compound  space group  method  minimum plasma energy ħω_p over all directions [eV]  ħω_p (largest principal component) [eV]  intraband plasma frequency for a-axis polarisation [eV]  plasma frequency for light polarized along b [eV]  ω_p (E ∥ c) [eV]  v_F (rms) [10⁵ m/s]
HoTe₃  Cmcm  r2SCAN+rVV10  0.60  7.53  7.25  0.60  7.53  14.79